Simulation summary

| compound | symmetry | system | theory | density of states within about 0.2 eV of the Fermi level [states/eV per atom] |
|---|---|---|---|---|
| RhLaGe(1 1 0) surface | I41md, tetragonal | 12.2-Å-thick slab | hybrid DFT (HSE06) | 0.513 |